DFT results

rhombohedral BiO$_3$Ti (space group No. 160) was studied in GGA-PBE, where its volume equals 12.9 Å³ per atom.